When the gas-phase dissociative ionization e⁻ + InH2(OSiMe3) → InH2⁺ + OSiMe3 + 2 e⁻ is calculated with CCSD(T)//ωB97X-D3(BJ) (remark: not checked against measurements), the thermodynamic threshold (T = 0 K) is 10.95 eV.

We ran HSE06 on P on Ga's site in zinc-blende GaAs (F-43m) (in its lowest form at each charge) (remark: the same atoms are lower as another defect) and found that its change in defect formation energy at -1.5% volumetric strain under hydrostatic deformation, charge state 0 is -9 meV, its change in defect formation energy at +1.5% volumetric strain under hydrostatic deformation, charge state 0 is 4 meV, its formation energy shift for q = 0 under -2% in-plane biaxial strain on (001), energetically preferred orientation is -27 meV, its formation energy shift for q = 0 under +2% in-plane biaxial strain on (001), energetically preferred orientation is -5 meV, its formation energy at -1% strain under [110] uniaxial stress relative to the unstrained crystal, charge state 0, energetically most favourable orientation is -32 meV and its formation energy at +1% strain under [110] uniaxial stress relative to the unstrained crystal, charge state 0, energetically most favourable orientation is -28 meV.

When the reaction O-H* + MoO2Cl2 → O-MoO2Cl* + HCl at a full inhibitor layer of methanethiol (bound by MeSH + OH* → CH3S* + H2O; 4.5 per nm²), less one molecule per cell, on non-crystalline Al₂O₃ with 7.2 surface OH groups per square nanometer (1.11 nm² supercell) is calculated with optB88-vdW//r²SCAN+rVV10 (remark: not checked against measurements; one patch of a glass that a learned potential made; the slab has a lower form), the adsorbed-product state energy with respect to the isolated reactants is -0.86 eV.

When the reaction O-GaMe2* → O-Ga(CH2)* + CH4 (hydrogen transfer between ligands; following O-H* + GaMe3 → O-GaMe2* + CH4; the grafted Ga is bonded to one O and one OH of the surface) on OH-terminated α-cristobalite SiO₂(101), 4.9 single SiOH/nm² (1.63 nm² surface cell) is calculated with r²SCAN+rVV10 (remark: other bonds change too), the zero-point vibrational energy (ZPVE) correction to the reaction energy for forming the separated products is 0.00 eV.

We ran optB86b-vdW on r²SCAN geometries on cobalt diffusion by exchange with a vacancy in C1 Mo1 (P6̄m2, no. 187) (occupying the C lattice site, associated with a missing C atom) (remark: the same calculation in r2SCAN missed its lab check) and found that its extrinsic diffusion activation energy (fixed vacancy concentration) is 1.68 eV.

We ran RPBE on rescaled r²SCAN geometries on an unsupported 0.72-nm-thick nanosheet with (110) faces, made of Al3 Sc1 (Pm3̄m, no. 221) (5 atomic layers, symmetric Al termination) (remark: not checked against measurements) and found that its per-atom excess energy E_exc vs. bulk (0 K, extra atoms vs. Al metal) is 0.357 eV/atom and its excess energy per unit nominal surface area at 0 K with metallic aluminum as the reference for surplus atoms is 1.18 J m-2.

We ran DD-PBE0 on substitutional N on the O site in amorphous In-Zn-O (In:Zn = 1:3) (on a fourfold-coordinated O site with Zn (1.93, 2.02, 2.03 Å) and In (2.11 Å) neighbors in the pristine host) (remark: a learned potential made the glass; not checked against measurements, and a related check on crystals missed; one site in one model) and found that its (+/-) level's depth below the conduction band minimum is 0.99 eV and its (+/-) level relative to the valence band maximum is 1.79 eV.

We ran HSE06 on the C(O)–Mg(Hf) complex in monoclinic HfO₂ (P2₁/c, no. 14) (global-minimum configuration found for each charge state) (remark: the supercell may bias an open shell's anisotropy; not checked against measurements) and found that its formation energy sensitivity to equibiaxial tensile strain in the (001) plane for the defect with charge 0, ∂E_form/∂ε is -25 meV/% and its dE_f/dε (uniaxial stress ∥ [100], tensile ε > 0, q = 0) is -65 meV/%.

We ran HSE06 on wurtzite-structure GaN with 4.17% of its cation sites occupied by Nd (stress-free, Ga₄₆Nd₂N₄₈ SQS supercell, one configuration, monodomain) (remark: not checked against measurements) and found that its C11 is 340 GPa, its C12 is 131 GPa, its C13 is 102 GPa, its C33 is 366 GPa and its C44 is 92 GPa.

When Al(C2H5)2Cp adsorbed on Al/Co-terminated CoAl(110) is calculated with rev-vdW-DF2 (remark: this method missed its lab check), the formation energy (against Al(C2H5)2Cp(g)) is -3.08 eV and the ΔEf (vs. Al(s), CH₄(g), H₂(g)) is 5.55 eV.

We ran LAK with a full core hole on r²SCAN geometries on an O atom (neighbours In at 2.11 Å (which has 5 O), In at 2.14 Å (6 O), In at 2.17 Å (5 O), In at 2.23 Å (5 O)) in reduced-density amorphous InGaZnO₄ (ρ = 4.75 g cm⁻³) (1 eV broadening applied, energies calibrated with the experimental ZnO peak, for defect-free quenched realization 3 after reorganising to a lower-energy structure) (remark: not checked against measurements; a learned potential made the glass) and found that its O K-edge XANES peak height (absolute cross section, peak 1 of 2) is 0.85 Mb and its maximum cross-section σ_max of O K-edge absorption peak 2 of 2 is 0.83 Mb.

We ran HSE06 on wz-Zn₀.₆₇Mg₀.₃₃O with Zr and compensating vacancies on 4.17% and 4.17% of the cation lattice sites, respectively (no applied stress, one SQS realization with cell contents Zn₂₈Mg₁₆Zr₂O₄₈) (remark: the same calculation in r2SCAN+rVV10 missed its lab check) and found that its ε∞ (E ⊥ c) is 3.30 and its out-of-plane optical dielectric constant (parallel to c) is 3.37.

When Ge-doped t-ZrO₂ (P42/nmc, 6.25% Ge on cation sites) (in-plane lattice fixed to the polar phase's (001) plane at -1% biaxial strain, most stable orientation of this phase, one Zr₃₀Ge₂O₆₄ special quasirandom structure) is calculated with r²SCAN+rVV10 (remark: this method missed its lab check), the ΔE vs. polar Pca21 film is -16.9 meV per formula unit.

When a Si atom (in C2H6ClSi; bonded to 2 C and Cl, and to Rh of the surface) of reacted SiMe2Cl2 (split into C2H6ClSi (on Rh) and Cl (on Rh)) on clean Rh(111) surface (θ = 1.01 nm⁻²) is calculated with PBEsol ΔSCF on r²SCAN+rVV10 geometries (remark: its lab check passed, but had no case like this; other products may be lower), the Si 2p3/2 core-level binding energy (CLBE, Fermi-level reference, aligned to one measured peak) is 99.99 eV.

When the reaction Si2H6(g) → Si2H5* + H* (dissociative adsorption) at the two atoms of one dimer (bare Si and bare Si) on clean Si(001)-(2×1) with one P substituted at the closest like top-layer site that is not bonded to the reaction site (2.36 nm² surface cell) is calculated with transition-state theory on r²SCAN+rVV10 (remark: this method missed its lab check on barriers), the log10 of the surface reaction rate constant in s⁻¹, starting from the adsorbed state, at 800 °C is 10.5 and the log10 of the surface reaction rate constant in s⁻¹, starting from the adsorbed state, at 1000 °C is 10.7.

We ran harmonic transition-state theory on RPBE//rev-vdW-DF2 on the reaction Ti(CH3CH(CH2)CH3)CpCl2* + H* → TiCpCl2* + CH3CH(CH3)CH3* on Al-terminated γ-TiAl(110) (remark: the barrier may be far too high, as the path may not begin at the reactant's lowest pose) and found that its common logarithm of the rate constant of the forward reaction in s⁻¹ per site, at 200 °C and unit coverages is 0.4, its common logarithm of the rate constant of the forward reaction in s⁻¹ per site, at 300 °C and unit coverages is 2.7 and its common logarithm of the rate constant of the forward reaction in s⁻¹ per site, at 400 °C and unit coverages is 4.3.